Calculated properties

(100) aluminum phosphate surface in I-4, #82, 10.1 Å film by PBEsol -> electron affinity χ 4.49 eV
(010) HfSnO4 surface in P21/m, #11, 3.4 Å film by PBEsol -> electron affinity χ 4.97 eV
MgO in F-43m, (110) surface, 16.3 Å film by PBE -> electron affinity χ 2.66 eV; vs measured: MgO (Fm-3m): electron affinity = 1 eV
(100) Sr2TiSnO6 surface in I4/m, #87, 8.5 Å film by r²SCAN -> electron affinity χ 3.46 eV
(010) Li2ScBiS4 surface in C2/m, #12, 5.7 Å film by SCAN -> electron affinity χ 4.38 eV
(001) GeSiO4 surface in P21, #4, 7.0 Å film by r²SCAN -> electron affinity χ 4.85 eV
(11-20) InGa2PAs2 surface in P3m1, #156, 8.2 Å film by PBE -> electron affinity χ 3.90 eV
(010) baddeleyite-type hafnium oxide surface, 7.7 Å film by PBEsol -> electron affinity χ 1.81 eV; vs measured: HfO2 (phase not stated): electron affinity = 2.5 eV
CdZnCl4 in C2/m, #12, free-standing 2D crystal, 2 layers by revPBE+D3(BJ) -> electron affinity χ 3.71 eV
4H-SnS2 in P63mc, sheet, 2 layers by PBE+D3(BJ) -> electron affinity χ 5.27 eV; vs measured: SnS2 (P-3m1): electron affinity = 4.2 eV
(100) GaAlN2 surface in Pmn21, #31, 4.7 Å film by PBE+D3(BJ) -> electron affinity χ 3.80 eV
(11-20) SrAlGeH surface in P3m1, #156, 8.5 Å film by PBE -> electron affinity χ 3.41 eV
(10-10) hexagonal gallium phosphide surface, 16.6 Å film by HSE06@PBE -> electron affinity χ 3.54 eV; vs measured: GaP (F-43m): electron affinity = 4 eV (300 K)
galena (lead sulfide) in Fm-3m, #225, (001)-oriented surface, 5.9 Å film by PBEsol -> electron affinity χ 2.90 eV; vs measured: PbS (Fm-3m): electron affinity = 4.6 eV (300 K)
(11-20) Cd2SSe surface in R3m, #160, 4.2 Å film by PBEsol -> electron affinity χ 3.84 eV
(001) rock salt lithium chloride surface in Fm-3m, #225, 10.2 Å film by LAK -> electron affinity χ 0.77 eV
SnSiS2Se2 in Pm, #6, free-standing 2D crystal, 1 layer by HSE06 (remark: doubtful) -> electron affinity χ 5.33 eV
CdCl2-type manganese(II) chloride, free-standing 2D crystal, 3 layers by HSEsol (remark: not the ground state) -> electron affinity χ 3.38 eV
(100) Zn3S2Se surface in Imm2, #44, 5.8 Å film by PBE0@PBE -> electron affinity χ 2.98 eV
Sb4S3Te3 in C2/m, #12, free-standing 2D crystal, 1 layer by PBE+D3(BJ) -> electron affinity χ 4.56 eV
(11-20) MgCdSe2 surface in R3m, #160, 4.3 Å film by PBE -> electron affinity χ 3.66 eV
(11-20) Sn2SeTe surface in R-3m, #166, 4.3 Å film by PBEsol -> electron affinity χ 3.75 eV
orthorhombic LaScO3 in Pnma, (001) surface, 11.3 Å film by PBEsol -> electron affinity χ 1.93 eV
ZrO2 in P42/nmc, (100) surface, 10.8 Å film by HSE06@PBE -> electron affinity χ 1.60 eV; vs measured: ZrO2 (phase not stated): electron affinity = 2.5 eV